Calculations on the reaction HfCl4 → HfCl3* + Cl* at a full inhibitor layer of 3-hexyne (bound by hexyne → C6H9* + ½ H2; 3.4 per nm²), less one molecule per cell, on clean W(110) surface (1.48 nm² slab cell, gas phase at 10 Pa) with transition-state theory on r²SCAN+rVV10 (remark: not checked against measurements; from a constrained structure, not a true saddle; the top may be a constrained point on the way into the layer; with estimated vibrations) yield an Arrhenius activation energy at 250 °C, relative to the adsorbed state of 0.10 eV and a log10 of the attempt frequency for reaction from the adsorbed state in s⁻¹ at 250 °C of 11.6. With transition-state theory on optB88-vdW//r²SCAN+rVV10, we obtain for the reaction [C8H19O3P]* + Ru(tmm)(CO)3 → [C8H19O3P]Ru(tmm)(CO)2* + CO (Ru(tmm)(CO)3 = tricarbonyl(trimethylenemethane)ruthenium) at a full inhibitor layer of octylphosphonic acid (bound by OctPO3H2 → PC8H18O3* + ½ H2; 5.7 per nm²) on bare Ru(0001) (1.57 nm² cell, gas at 10 Pa) (remark: not checked against measurements; a structure isn't fully relaxed; an inhibitor lifts off the surface, over an unknown barrier; from a constrained structure, not a true saddle; with estimated vibrations) an Arrhenius activation energy at 250 °C, relative to the adsorbed state of 3.92 eV, a log10(k/s⁻¹) from the adsorbed state at 250 °C of -25.3 and a log10 of the reactive sticking coefficient at 250 °C of -39.5. With transition-state theory on ωB97M-V//r²SCAN+rVV10, we obtain for the reaction O-H* + InMe3 → O-InMe2* + CH4 (InMe3 = trimethylindium) at a full inhibitor layer of (dimethylamino)trimethylsilane (bound by SiMe3(NMe2) + H* → SiC3H9* + C2H7N; 2.5 per nm²) on amorphous HfO2 with 6.7 OH/nm² (1.19 nm² slab cell, gas phase at 10 Pa) (remark: not checked against measurements; one patch of a glass that a learned potential made; with estimated vibrations) an Arrhenius activation energy at 250 °C, relative to the adsorbed state of 0.72 eV, a log10(k/s⁻¹) from the adsorbed state at 250 °C of 6.2, a decadic logarithm of the reverse reaction rate constant, k in s⁻¹, at 250 °C of 1.1 and a log10 of the reactive sticking coefficient at 250 °C of -6.3. With transition-state theory on r²SCAN+rVV10, we obtain for the reaction C6H15Si* + H2O → C6H16OSi + H* at a full inhibitor layer of butyl(dimethylamino)dimethylsilane (bound by SiMe2(nBu)(NMe2) + H* → SiC6H15* + C2H7N; 2.1 per nm²) on amorphous SiO2 with 4.1 OH/nm² (1.45 nm² slab cell, gas phase at 10 Pa) (remark: this method missed its lab check on layers' densities and losses; a higher saddle may lie on the way; one patch of a glass that a learned potential made; the slab has a lower form) an Arrhenius activation energy at 250 °C, relative to the adsorbed state of 1.46 eV, a log10 of the attempt frequency for reaction from the adsorbed state in s⁻¹ at 250 °C of 12.3, a log10(k/s⁻¹) from the adsorbed state at 250 °C of -1.7, a decadic logarithm of the reverse reaction rate constant, k in s⁻¹, at 250 °C of 0.2 and a log10 of the reactive sticking coefficient at 250 °C of -14.1. Calculations on the reaction RuO4 → RuO3* + O* at a full inhibitor layer of 1-octanethiol (bound by OctSH → C8H17S* + ½ H2; 5.6 per nm²), less one molecule per cell, on bare TiN(100) (1.78 nm² cell, gas at 10 Pa) with transition-state theory on rev-vdW-DF2//r²SCAN+rVV10 (remark: not checked against measurements; from a constrained structure, not a true saddle; the reference layer relaxed to a lower form; with estimated vibrations) yield an Arrhenius activation energy at 250 °C, relative to the adsorbed state of 1.20 eV, a log10(k/s⁻¹) from the adsorbed state at 250 °C of 1.7, a decadic logarithm of the reverse reaction rate constant, k in s⁻¹, at 250 °C of 8.1 and a base-10 logarithm of the per-site forward rate in s⁻¹ at 250 °C, assuming no reverse reaction of 1.7. Calculations on the reaction [C4H9S]* + Ru(chd)(CO)3 → [C4H9S]Ru(chd)(CO)2* + CO (Ru(chd)(CO)3 = tricarbonyl(1,3-cyclohexadiene)ruthenium) at a full inhibitor layer of butanethiol (bound by BuSH → C4H9S* + ½ H2; 6.1 per nm²), less one molecule per cell, on clean Cu(111) surface (1.48 nm² slab cell, gas phase at 10 Pa) with transition-state theory on r²SCAN+rVV10 (remark: not checked against measurements; from a constrained structure, not a true saddle; with estimated vibrations) yield an Arrhenius activation energy at 250 °C, relative to the adsorbed state of 3.11 eV, a log10 of the attempt frequency for reaction from the adsorbed state in s⁻¹ at 250 °C of 12.5, a log10(k/s⁻¹) from the adsorbed state at 250 °C of -17.4 and a log10 of the reactive sticking coefficient at 250 °C of -30.8. Calculations on the reaction MoO2Cl2 → MoO2Cl2* (between the inhibitors) at a full inhibitor layer of butanal (bound by butanal → C4H7O* + ½ H2; 6.1 per nm²), less one molecule per cell, on bare Co(0001) (1.47 nm² cell, gas at 10 Pa) with transition-state theory on r²SCAN+rVV10 (remark: not checked against measurements; from a constrained structure, not a true saddle; the inhibitors move aside, over an unknown barrier; the reference layer relaxed to a lower form; the top may be a constrained point on the way into the layer; with estimated vibrations) yield an Arrhenius activation energy at 400 °C, relative to the adsorbed state of 0.58 eV, a log10 of the attempt frequency for reaction from the adsorbed state in s⁻¹ at 400 °C of 12.2, a log10(k/s⁻¹) from the adsorbed state at 400 °C of 7.9, a decadic logarithm of the reverse reaction rate constant, k in s⁻¹, at 400 °C of -2.5 and a base-10 logarithm of the per-site forward rate in s⁻¹ at 400 °C, assuming no reverse reaction of -2.2.